Q: What does r2SCAN with HSE06's shift give for amorphous (Ta₂O₅)₀.₂₂₇(TiO₂)₀.₄₄(Al₂O₃)₀.₁₉₁(SiO₂)₀.₁₄₂ (remark: a learned potential made the glass)?
A: The calculated E_Tauc is 4.26 eV and the RI at 633 nm is 2.027.

Q: What does r2SCAN with HSE06's shift give for amorphous Ta68Zr15Ba9Si8 oxide (remark: a learned potential made the glass)?
A: The calculated E_Tauc is 4.78 eV and the RI at 633 nm is 2.040.

Task: estimate the r2SCAN with HSE06's shift result for amorphous (HfO₂)₀.₆₆(TiO₂)₀.₂(ZrO₂)₀.₀₈(SiO₂)₀.₀₆ (remark: a learned potential made the glass).
Answer: calculated E_Tauc 4.36 eV and RI at 633 nm 2.128

Task: estimate the r2SCAN with HSE06's shift result for amorphous (HfO₂)₀.₅₅(SiO₂)₀.₃₉₂(Ta₂O₅)₀.₀₅₈ (remark: a learned potential made the glass).
Answer: calculated E_Tauc 5.50 eV and RI at 633 nm 1.850

Task: estimate the r2SCAN with HSE06's shift result for amorphous Ge₃₈Te₂₉S₃₃ (remark: a learned potential made the glass; this method failed a lab check: Tauc gap, between like materials).
Answer: calculated E_Tauc 0.889 eV

Q: What does r2SCAN with HSE06's shift give for amorphous Si₀.₇₂Ca₀.₁₇B₀.₁₁O₀.₅₆₂N₀.₈₀₉ (remark: a learned potential made the glass)?
A: The calculated E_Tauc is 4.93 eV and the RI at 633 nm is 1.810.

Task: estimate the r2SCAN with HSE06's shift result for amorphous Hf31Zr31Al21Ta17 oxide (remark: a learned potential made the glass).
Answer: calculated E_Tauc 4.89 eV and RI at 633 nm 2.063

Q: What does r2SCAN with HSE06's shift give for amorphous (HfO₂)₀.₆₈(ZrO₂)₀.₁₉(SiO₂)₀.₁₃ (remark: a learned potential made the glass)?
A: The calculated E_Tauc is 5.45 eV and the RI at 633 nm is 2.051.

Q: What does r2SCAN with HSE06's shift give for amorphous Si₀.₉₁Ca₀.₀₉O₀.₉₇₅N₀.₆₂₃ (remark: a learned potential made the glass)?
A: The calculated E_Tauc is 5.42 eV and the RI at 633 nm is 1.710.

Q: What does r2SCAN with HSE06's shift give for amorphous Al₀.₉₃Si₀.₀₇O₀.₇₈₄N₀.₅₀₁ (remark: a learned potential made the glass)?
A: The calculated E_Tauc is 4.37 eV and the RI at 633 nm is 1.836.

Q: What does r2SCAN with HSE06's shift give for amorphous Hf₀.₈Al₀.₁₁Zr₀.₀₉O₁.₄₃₉N₀.₃₃₇ (remark: a learned potential made the glass)?
A: The calculated E_Tauc is 3.94 eV and the RI at 633 nm is 2.205.

Task: estimate the r2SCAN with HSE06's shift result for amorphous (HfO₂)₀.₅(Al₂O₃)₀.₁₂₅(La₂O₃)₀.₁₂₅(ZrO₂)₀.₂₅ (remark: a learned potential made the glass).
Answer: calculated E_Tauc 5.36 eV and RI at 633 nm 2.034

Q: What does r2SCAN with HSE06's shift give for amorphous Si90B10 oxynitride with 68% N (remark: a learned potential made the glass)?
A: The calculated E_Tauc is 4.78 eV and the RI at 633 nm is 1.867.

Q: What does r2SCAN with HSE06's shift give for amorphous (Al₂O₃)₀.₅₇(Bi₂O₃)₀.₃₇(Ta₂O₅)₀.₀₆ (remark: a learned potential made the glass)?
A: The calculated E_Tauc is 3.77 eV and the RI at 633 nm is 2.017.

Task: estimate the r2SCAN with HSE06's shift result for amorphous (HfO₂)₀.₇₃(Ta₂O₅)₀.₁₂₄(ZrO₂)₀.₁₄₆ (remark: a learned potential made the glass).
Answer: calculated E_Tauc 4.99 eV and RI at 633 nm 2.112

Q: What does r2SCAN with HSE06's shift give for amorphous Si₀.₆₃B₀.₃₇O₀.₈₁₅N₀.₆₆₇ (remark: a learned potential made the glass)?
A: The calculated E_Tauc is 4.91 eV and the RI at 633 nm is 1.661.